Computed values

Compound & Space group & Case & Theory & Mean LTC at 300 K and 20 nm grain size from BTE calculations with the HSE06 hybrid functional after changing one element's atomic mass [W/m·K] \\
\hline
InAl$_{4}$N$_{5}$ & P2$_{1}$ & temperature: 300, grain: 20, mass of: In, mass: 27.0 & Boltzmann equation in the hybrid HSE06, with In's mass set to 27 & 18.67 \\